First-principles data

PBEsol on HSE06 geometries run on monoclinic HfO2, complex formed by Sn incorporated on the Hf sublattice and interstitial Li, charge 0, spin 1/2, about C1 symmetry, nucleus: O with 2 Hf at 2.03 to 2.12 Å, 1 Sn at 2.18 Å and 1 Li at 2.21 Å, 2.18 Å from the atom with the most spin (remark: this charge is never the stable one) finished: a_iso(¹⁷O) = -78.1 MHz, anisotropic part b of the ¹⁷O hyperfine interaction (A∥ = a_iso + 2b) = -10.7 MHz, CQ(¹⁷O) = -2.42 MHz, local spin population from Voronoi analysis = 0.077 electrons